tetragonal Ag2InGaSe4 [I-4, tetragonal] / PBEsol (remark: doubtful: it includes the strain energy of another functional's geometry) / enthalpy of mixing ΔH_mix from the I-42d end members AgGaSe2 and AgInSe2 0.927 meV/atom